Simulation summary

r²SCAN+D3(BJ) run on rhombohedral Sc3CF3 in R-3 finished: calculated band gap = 0.00 eV